r2SCAN run on ordered Ta0.5Nb0.5O (space group R-3m) finished: volume = 12 Å³/atom
r2SCAN, for the best-conducting or the mean polarisation run on Ga7N6 (space group R3m) finished: photon energy at which transitions between bands give an ε2 of 1 for the best-conducting or the mean polarisation = 1.19 eV, energy of the lowest plasmon for the best-conducting or the mean polarisation = 1.20 eV